DFT results

Compound; System; Method; Remark; ε(0/-1) − E_VBM, 4H-SiC [eV]
interstitial oxygen close to the interface of SiO2 with the (11-20) face of 4H-SiC; host a-SiO2, depth from interface 1: 0.8 Å, bonded neighbors: 2 Si at q = 0, 2 Si at q = -2; TASK; "one site in one model; a metastable level in HSE06; its rebonding leaves an atom further out short of a bond; the defect moves or rebonds away from this site; its depth differs with its charge; the same calculation in HSE06 missed its lab check"; 1.15